Q: What does vdW-DF-C09 give for Ca₂SiS₄ (P2₁/m) (remark: doubtful: it includes the strain energy of another functional's geometry)?
A: The heat of formation is -1.83 eV per atom.

Task: estimate the PET-OMAD-S (machine-learned potential) result for TaNb₂TiSi₄ (Pmm2).
Answer: heat of formation -0.46 eV per atom

Q: What does MS-PBEl give for NbHf₃Se₈ (P6̄m2) (remark: doubtful: it includes the strain energy of another functional's geometry)?
A: The heat of formation is -1.05 eV per atom.

Q: What does TPSS give for AlGaV2O8 (Cm) (remark: doubtful: it includes the strain energy of another functional's geometry)?
A: The heat of formation is -2.37 eV per atom.